monoclinic SnMoSe4 (Cm) by r²SCAN+rVV10 → formation energy -0.3 eV/atom